Simulation summary

With DFT (r2SCAN), we obtain for Ni4BiSb3 in P-6m2 a bulk modulus B_0 of 118 GPa.

Calculations on Ni12ZnSb3 in #123 with DFT (r2SCAN) yield a bulk modulus B_0 of 188 GPa.

Calculations on Sr3La4Ge13 in #63 with DFT (PBEsol) yield a bulk modulus B_0 of 57 GPa.

Calculations on CsPaO3 in #221 with DFT (PBEsol) yield a bulk modulus B_0 of 141 GPa.